## Cs2Ru4As3P (Amm2)
LAK results
density of states within about 0.2 eV of the Fermi level: 0.523 states/eV per atom

## Li2CdSi (F-43m)
RPA@r2SCAN results
formation energy: -0.2 eV per atom

## MnFe3Co2Pt4 (Pmm2)
PET-OMat-S (machine-learned potential) results
volume: 13 Å³ per atom

## Pb4Cd2Se5Te (P-3m1)
DFT (r2SCAN) results
bulk modulus: 54 GPa

## NaCaLuH6 (P-6), -0.8% (11-20) biaxial strain
r2SCAN+rVV10 results
remark: doubtful
mean electron effective mass: 1.04 electron masses

## Zr6GaSi (P-6m2)
SCAN results
theoretical band gap: 0.0 eV

## TiSeS4 (P2/m), -2.4% biaxial strain in the (100) plane
DFT (LDA) results
theoretical smallest direct gap: 0.610 eV

## CoGaAl2 (Cmcm), -2% biaxial strain in the (010) plane
DFT (r2SCAN) results
density of states within about 0.2 eV of the Fermi level: 0.326 states/eV per atom
energy relative to the unstrained cell: 7.005 meV/atom
mean in-plane stress, positive in tension: -4.292 GPa

## CuIr7 (Fm-3m), -2% (001) biaxial strain
CHGNet 0.3.0 (machine-learned potential) results
volume: 14 Å³ per atom

## Ta2GaC MAX phase, +2.25% strain applied along the [1-100] axis
r2SCAN-L results
density of states within about 0.2 eV of the Fermi level: 0.407 states/eV per atom

## Rb3TaSeTe3 (R3m)
DFT-PBEsol results
volume: 40 Å³ per atom

## B2 MgY (Pm-3m)
MACE-MPA-0 (machine-learned potential) results
shear modulus (Hill average): 28.00 GPa
Young's modulus (Hill average): 69.06 GPa
elastic constant C11: 62.91 GPa
elastic constant C12: 33.29 GPa
elastic constant C44: 42.83 GPa
Poisson's ratio (Hill average): 0.233
lab value: shear modulus = 26.8 GPa (Voigt average from measured stiffnesses), C11 = 53.3 GPa, C12 = 36.4 GPa, C44 = 39 GPa

## Cs2SrSnGeS4 (Cm)
AM05 results
theoretical smallest direct gap: 1.260 eV

## La4CoPdN4 (Cmmm)
SevenNet-0 (machine-learned potential) results
volume: 18 Å³ per atom

## LaPdSi2 (Cmcm)
DFT-PBEsol results
volume: 19 Å³ per atom

## PdAgCu3 (C2/c)
hybrid DFT (HSE06) results
density of states within about 0.2 eV of the Fermi level: 0.227 states/eV per atom

## YLuAu2In4 (Amm2)
SG4 results
theoretical band gap: 0.0 eV

## LiIn3P2Te2 (P-4m2)
SevenNet-l3i5 (machine-learned potential) results
elastic constant C44: 18.71 GPa
Poisson's ratio (Hill average): 0.260
longitudinal speed of sound in a polycrystal: 3.486 km/s
transverse speed of sound in a polycrystal: 1.986 km/s
elastic Debye temperature: 211.5 K

## SrGeCl6 (Fm-3m)
rev-vdW-DF2 results
Poisson's ratio (Hill average): 0.352

## Ni3AuSn2 (P6/mmm), P6/mmm atomic arrangement with 67% mixed pairs
DFT (r2SCAN) results
lattice constant a: 5.233 Å
lattice constant c: 4.216 Å
density: 10.14 g/cm³
mean distance to the nearest neighbour: 2.597 Å

## Pt4NiAg (P4/mmm), NSP calculation
DFT-PBEsol results
theoretical band gap: 0.0 eV

## CaPt4In2Sn (R-3m)
BLYP results
theoretical band gap: 0.0 eV

## langasite-type Sr3Al3Si2NbO14
optB88-vdW results
remark: doubtful
mean electron effective mass: 2.51 electron masses

## Ba2SrIn3Ge3H3 (R3)
hybrid DFT (HSE06) results
formation energy: -0.5 eV per atom

## Ca2BiI (R-3m)
DFT (r2SCAN) results
formation energy: -1.4 eV per atom

## SO3 (P-421c)
r2SCAN+D3(BJ) results
theoretical band gap: 6.2 eV

## Pt3Ni4 (Immm), spins antiparallel between neighbouring (010) planes
DFT-PBEsol results
net magnetic moment: 0.0 μB per atom

## GdNi2P2 (I4/mmm), -0.8% uniaxial strain along [100]
MACE-MPA-0 (machine-learned potential) results
volume: 14 Å³ per atom

## VRu2Zn (Fm-3m)
DFT (r2SCAN) results
volume: 13 Å³ per atom

## Fe2CoNiGe8 (Immm), -1.6% biaxial strain in the (010) plane
hybrid DFT (HSE06) results
theoretical band gap: 0.0 eV

## Ag3AuSb4Te4 (P1), P1-ordered
DFT (r2SCAN) results
density of states within about 0.4 eV of the Fermi level: 0.277 states/eV per atom

## Ag3AuCd2O8 (P-1), -2.4% (010) biaxial strain
PET-OMAD-S (machine-learned potential) results
volume: 12 Å³ per atom